First-principles data

Formula; Space group; Functional; Remark; Formation energy [eV/atom]
Sc3Al2AgSe8; R3m; LDA; doubtful: it includes the strain energy of another functional's geometry; -1.19
Au2GeSe3; Cc; SCAN+rVV10; doubtful: it includes the strain energy of another functional's geometry; -0.09
Sc3Mn2Pd; P4/mmm; PBEsol; -; -0.22
InAl3P3As; Pmm2; HSE06; doubtful: it includes the strain energy of another functional's geometry; -0.59